Compound	Case	Functional	Remark	Result
an extra O atom in amorphous Mo36Si18N46	mean over cells, most stable site half filled in equilibrium with ideal triplet O2 gas	RPBE on rescaled r²SCAN geometries	not checked against measurements; a most stable site has a host atom moved to another place, and a lower one may have been missed; a learned potential made the glass	log10 of the gas pressure in bar (25 °C) -85.6; log10 of the gas pressure in bar (100 °C) -66.4; log10 of the gas pressure in bar (400 °C) -32.6
HfO2/SiO2 on Si(110)	O atom (bonded to 1 Si at 1.64 Å and 2 Hf at 2.14 to 2.20 Å; 2.4 Å from the defect's centre; 0.6 Å into the amorphous SiO2 from the SiO2/HfO2 interface nearest the channel's upper face) at an O vacancy (charge 0; 1.5 Å into the amorphous HfO2 from the SiO2/HfO2 interface nearest the channel's upper face) in a stack	r²SCAN ΔSCF on HSE06 geometries	atoms' shifts narrowly missed their lab check; one small model of the interface	core-level O 1s binding-energy shift (relative to the mean line inside the amorphous SiO2 on the channel's upper face without the defect) -0.25 eV
a single In adatom on bare β-Si3N4(0001)	-	transition-state theory on rev-vdW-DF2	the same calculation in r2SCAN+rVV10 missed its lab check on barriers; the search for paths was incomplete; the adatom is metastable, as it's lower once it enters or rearranges the surface; the surface is metastable, as it has a lower form; the prefactor is assumed, and may be tenfold off	rate per path of hopping in the easiest direction (25 °C) 320000 s⁻¹; rate per path of hopping in the easiest direction (100 °C) 1.2e+07 s⁻¹; rate per path of hopping in the easiest direction (250 °C) 7.7e+08 s⁻¹; rate per path of hopping in the easiest direction (400 °C) 8.3e+09 s⁻¹
a-Ga-Zn-O (cation ratio Ga:Zn = 1:2)	O atom (neighbours Ga at 1.91 Å (which has 4 O), Zn at 2.01 Å (3 O), Zn at 2.01 Å (4 O), Zn at 2.01 Å (4 O); 2.94 Å from the defect) at an O vacancy holding one H (charge +1; as H on metal; the missing O was bonded to 1 Ga and 3 Zn; nearest metals Zn at 1.7 Å, Zn at 2.3 Å, Zn at 2.5 Å, Zn at 2.6 Å and Ga at 3.3 Å)	HSE06 on r²SCAN geometries	such values missed their lab check; a learned potential made the glass; includes a lasting rearrangement of the glass	quadrupole coupling C_Q of ¹⁷O 2.15 MHz; field-gradient asymmetry η 0.82
amorphous indium gallium zinc oxide with an atomic ratio of In:Ga:Zn = 1:2:1	In atom (bonded to 6 O at 2.12 to 2.28 Å), pristine, quenched model 7	LAK on r²SCAN geometries	such values missed their lab check, which had only other elements; a learned potential made the glass	quadrupole coupling C_Q of ¹¹⁵In 138 MHz
SiGe (F-43m) at a substitutional Zn doping level of 7.3×10²⁰ cm⁻³ (Ge-site dopant fraction x = 3.12%)	atomically ordered alloy, neutral dopants on a regular lattice, r2SCAN cell of the dopant-free crystal, SOC off	LAK on r²SCAN geometries	not checked against measurements	Fermi level below the valence band edge (undoped host with as many holes in jellium) 0.439 eV
amorphous In-Zn oxide (In:Zn = 5:1)	Zn atom (bonded to 5 O at 2.03 to 2.20 Å), defect-free, quenched sample 3	r²SCAN with semicore states	such values missed their lab check; a learned potential made the glass	quadrupole coupling C_Q of ⁶⁷Zn 19.2 MHz
P-doped amorphous SiO2 (PSG) with eight Si atoms for every P atom (simulation cell Si₃₂P₄O₇₄)	reaction Si-O + H2S → Si-SH + H-O of one molecule with one Si-O bond, at a single typical bond 1.62 Å long, where the attacked silicon has 4 Si–O bonds and the leaving oxygen has 2 O–Si bonds 141° apart, ahead of the molecule's arrival	r²SCAN+rVV10	the glass is a bond-switching model	Bader charge of the attacked Si 3.26 e; Bader charge of the leaving O -1.63 e